DFT results

Si: silicon with 3 As added and 4 Si removed, in charge state +1, structure d410b8 by PBEsol → E − E_start -0.68 eV